Computed values

When the aqueous In(OH)2(H2O)-OIn(OH)2(H2O) + HF2⁻ reaction (In–O cleavage, In2O3 cluster model) (3 additional explicit water molecules, 1 M etchant, pathway in which the metal first binds the incoming group) is calculated with LC-ωPBE-D3(BJ)/SMD//B3LYP-D4 (remark: this method missed its lab check; the change with temperature is unreliable; the metal has fewer neighbors than in many solids, so may react far more easily than its film; the metal may hold too few waters; ωB97M-V's barriers on metals are below measured ones; forms with a further bridge, which can be much lower, were left out), the log10 of the per-bond transition state theory rate in s⁻¹ at 80 °C in 1 M etchant is 7.6.
We ran harmonic transition-state theory on RPBE//rev-vdW-DF2 on the reaction Hf(CH3OH)(MeCp)2N* → Hf(MeCp)2N* + CH3OH* on Hf/N-terminated HfN(100) (remark: an adsorbate's ring lies on the surface, and has nearly left its metal) and found that its base-10 logarithm of the per-site reverse rate constant in s⁻¹ at 300 °C and unit coverages is 7.2.
We ran r2SCAN+rVV10 with HSE06 band edges on a F interstitial defect (F_i) in Al2SbAs (P-4m2) (alloy with ordered site occupancies) (remark: not converged with the cell's size; a lower state may be missing; spin-orbit coupling matters here, and is left out) and found that its (0/-) thermodynamic transition level above the valence band edge is 0.39 eV and its (0/-) thermodynamic transition level below the conduction band edge is 0.94 eV.
When an O atom (bonded to 2 Ga and 1 Zn; 3.07 Å from the defect) at an O vacancy with one H 2.1 Å away (charge -1; as H on metal; the missing O was bonded to 2 In and 1 Ga; the metals nearest to the vacant site are Ga at 1.5 Å, In at 1.7 Å, In at 2.3 Å, Ga at 3.8 Å and In at 3.9 Å) in amorphous multicomponent oxide with In, Ga and Zn cations in a mole ratio of 2:1:1 is calculated with LAK on r2SCAN geometries (remark: such values missed their lab check; a learned potential made the glass; metals trap two of the electrons, and in HSE06 such forms are almost never as stable as charge +1; the sign means little, as η is near 1), the ¹⁷O NMR quadrupolar coupling parameter C_Q is 4.48 MHz.
We ran G0W0@ωB97X-D3(BJ)//ωB97X-D3(BJ) on gaseous AlMe(NEt2) (name: (diethylamido)(methyl)aluminium) (remark: not checked against measurements) and found that its electron binding energy of occupied level 19, numbered downward from the highest with degenerate levels taken together is 22.8 eV, its electron binding energy of occupied level 20, numbered downward from the highest with degenerate levels taken together is 24.2 eV and its electron binding energy of occupied level 21, numbered downward from the highest with degenerate levels taken together is 27.2 eV.
We ran HISS on Y on Hf's site next to interstitial H in monoclinic HfO2 (P21/c) (net spin 1 μB at charge -1 and 0 μB at charge -2, in a metastable form at charge -2) (remark: one charge is never the lowest (negative U); a lower electronic state was found; the pair isn't bound at some charges; such barriers missed their lab check, and real ones can be far lower) and found that its classical barrier for electron capture at charge state -1 (configuration-coordinate diagram) is 0.19 eV and its E_b (Marcus), electron capture, q = -1 is 0.18 eV.
When N diffusion along the coincidence interface of Ru(0001) with N-terminated WC-type TaN(0001) (matched at 16:13 surface cells, rotated by 13.9°, TaN strained by 2.2% and 2.2%) is calculated with RPBE (remark: the same calculation in r2SCAN missed its lab check; an idealized interface), the substitutional nitrogen energy relative to the most stable nitrogen state there is 0.00 eV.
When the second transition state in the aqueous oxidation of the Ge-Si bond of Ge(SiH3)(OH)F-SiH3 (a cluster model of SiGe) by peracetic acid (3 further explicit waters, etchant at 1 mol/L, multistep oxidation; at this point: Ge-O forms, Ge-Si breaks, O-O breaks and 2 H transfers) is calculated with B3LYP-D4/C-PCM, the internuclear distance of the scissile Ge–Si bond to the leaving group is 2.548 angstrom, the imag. freq. (abs. value) is 161 cm^-1, the length of the forming Ge–O bond is 2.715 angstrom and the angle between the forming bond and the leaving-group bond is 41 deg.
We ran r²SCAN on polar orthorhombic (Pca21) ZrO2 ((011) film at -1% biaxial strain, uniform polarization reversal with the polar and spacer layers swapping roles) (remark: not checked against measurements) and found that its energy barrier for polarization reversal is 39.1 meV per formula unit and its P_s = ΔP/2 along the c axis is 54.2 μC cm⁻².
We ran DD-PBE0 on HSE06 geometries on an As dopant on a Si site paired with a Cl dopant on a C site (AsSi–ClC) in 4H-SiC (4H, charge -1, S=1/2, C_h and Si_h sites, nearly C1-symmetric) and found that its spin population summed over all As atoms is 0.00 electrons, its spin population summed over all C atoms is 0.30 electrons, its spin population summed over all Cl atoms is 0.02 electrons and its spin population summed over all Si atoms is 0.68 electrons.
We ran PBEsol on the band of the Si-O stretch of OH bonded to Si (mixed with the bend of OH bonded to Si; motion of the slab's own bonds; 9 modes per cell) at the reacting site before the step O-H* + Hf(OMe)4 → O-Hf(OMe)3* + MeOH on hydroxylated (101) face of α-cristobalite SiO2 with 4.9 OH nm⁻² present as single silanols (1.6 nm² supercell) (remark: not checked against measurements; rough, from few k-points) and found that its IR intensity per cell summed over both in-plane directions is 1100 km/mol.
When an isolated GaN(0001) slab of 7 cation planes built from the P6_3mc wurtzite phase (2×2 periodicity with 3 × (OH⁻ on the positive-polarization face + H⁺ on the negative-polarization face), Y_Ga doping of 1 per 35 Å² cell in the outermost cation layer at the positive-polarization face) is calculated with r2SCAN+rVV10 (remark: not checked against measurements), the solution energy (taking up rock-salt YN and giving off wurtzite GaN) is -1.553 eV per Y.
We ran ωB97M-V//ωB97X-D3(BJ) on the gas-phase dissociation MnCp(CO)2(N2)⁺ → MnCp(CO)(N2) + CO⁺ (remark: not checked against measurements; the double hybrid and the other functionals disagree; a ground state's spin is unsure) and found that its ΔE_diss(0 K) is 8.87 eV.
When the reaction Ru(acac)2(CO)2* + O* → Ru(acac)2(CO)* + CO2* on Ru(10-15) (acac: acetylacetonate) is calculated with RPBE//rev-vdW-DF2 (remark: this method puts whole depositions too far uphill), the Δ_rE for separately adsorbed species is -0.68 eV.
We ran LAK on r2SCAN geometries on GaAlAs2 (P-4m2) with Zn on 3.12% of the Ga sites (3.4×10²⁰ cm⁻³) (ordered alloy, periodic array of neutral dopants, at the undoped r2SCAN lattice, no spin-orbit coupling) (remark: not checked against measurements) and found that its rigid-band E_V − E_F of the undoped host at the same hole density is 0.120 eV and its N(E_F) of the undoped host with rigid bands at the same hole concentration is 4.6e+21 per eV per cm³.
When the Ru_Mo–Cl_Mo defect pair in Mo (Im-3m) (supercell size: 108 sites) is calculated with PBEsol on rescaled r2SCAN geometries (remark: not checked against measurements; only an order of magnitude, with no vibrational entropy), the common logarithm of the equilibrium pair formation constant at 100 °C (pairs over the product of unbound solutes, each normalised per host atom, at infinite dilution) is 5.3 and the common logarithm of the equilibrium pair formation constant at 400 °C (pairs over the product of unbound solutes, each normalised per host atom, at infinite dilution) is 3.4.
When the reaction TaI5* → TaI4* + I* on Al-terminated Al3Ta(110) precovered with 17.2 H per nm² (1.4 nm² cell) is calculated with harmonic transition-state theory on r2SCAN+rVV10//rev-vdW-DF2 (remark: the same calculation in rev-vdW-DF2 missed its lab check on clean surfaces' barriers; the surface itself rearranges; it may split as it lands; the search may have missed a lower arrangement of the layer; may include a further rebuilding of the surface; may be too fast, as any rise to the separated fragments isn't counted), the log10(k_f/s⁻¹) at 200 °C is 11.5, the log10(k_f/s⁻¹) at 300 °C is 11.6 and the log10(k_f/s⁻¹) at 400 °C is 11.7.
We ran optB86b-vdW on a 5-layer stack of H-MoTe2 in AbA BcB CaC AbA CaC stacking (stacking written from the bottom layer up, anion sites capitalized) (remark: not checked against measurements; sensitive to the choice of valence shells) and found that its interlayer gap d between layers 1 and 2 from the bottom, measured between facing atomic planes is 3.443 angstrom, its interlayer gap d between layers 2 and 3 from the bottom, measured between facing atomic planes is 3.445 angstrom, its interlayer gap d between layers 3 and 4 from the bottom, measured between facing atomic planes is 3.446 angstrom and its interlayer gap d between layers 4 and 5 from the bottom, measured between facing atomic planes is 3.446 angstrom.
We ran BEEF-vdW on rev-vdW-DF2 geometries on an ordered monolayer of the carboxylic acid C9H18O2 (R-COOH → RCOO* + H*, R = octyl, H* on a surface anion) on bare rutile TiO2(110) (2.61 × 10¹⁴ molecules/cm², 1 per cell) (remark: this kind of calculation missed its lab check; sensitive to the slab's thickness; such changes were mostly too negative) and found that its change in work function after coating, taken as the vacuum-level step with band bending neglected is -1.33 eV.
We ran optB86b-vdW on r2SCAN geometries on vacancy-mediated migration of Sc in Ta2N (P-31m) (substituting for Ta, as a complex with a vacant Ta site) (remark: not checked against measurements; activation energies built on it missed their lab check) and found that its migration energy in the (001) plane is 3.63 eV, its upper limit on the migration energy for diffusion in all three dimensions is 4.27 eV and its highest saddle-point energy for solute jumps, relative to the most stable solute–vacancy pair is 2.60 eV.
When an O atom (bonded to 3 In at 2.05 to 2.07 Å) in amorphous multicomponent oxide with In, Ga and Zn cations in a mole ratio of 3:1:1 (quenched, defect-free, sample ID 5) is calculated with r²SCAN (remark: such values missed their lab check; a learned potential made the glass), the ¹⁷O NMR quadrupolar coupling parameter C_Q is 5.48 MHz and the η_Q is 0.34.
When the first transition state in the aqueous cleavage of the Si-Si bond of SiH(OSiH3)2-SiH3 (a cluster model of silicon's native oxide) by water (helped by H3PO4) (3 further explicit waters, etchant at 1 mol/L, associative path; at this point: Si-O forms and H transfer) is calculated with B3LYP-D4/C-PCM, the r(Si–Si_leaving) is 2.348 angstrom, the imag. freq. (abs. value) is 160 cm^-1, the length of the forming Si–O bond is 1.915 angstrom and the angle between the forming bond and the leaving-group bond is 92 deg.
We ran HSE06 on an Al dopant on a Si site paired with a C dopant on a Si site (AlSi–CSi) in beta-Si3N4 (ground-state structure at each charge state q) (remark: the pair may not be bound; the supercell may bias an open shell's anisotropy; not checked against measurements) and found that its lowest principal value of the defect elastic dipole, q = -2, Fermi energy at the valence-band maximum (expansion positive) is -6.9 eV, its middle eigenvalue of the elastic dipole tensor, charge state -2, E_F at the valence band maximum (positive for lattice expansion) is -1.6 eV and its largest elastic dipole eigenvalue at charge -2, Fermi energy at the valence-band maximum (positive if the lattice expands) is 15.9 eV.
We ran CCSD(T)//ωB97X-D3(BJ) on the formation of Sn(SiClF2)Cl from SnCl2 and SiF2 via gas-phase insertion and found that its ΔH_r(T = 298 K) is -92.3 kJ mol⁻¹.